RbSrSiO3(OH) (P2_1, #4); r²SCAN; atomic volume: 14.4 Å3/atom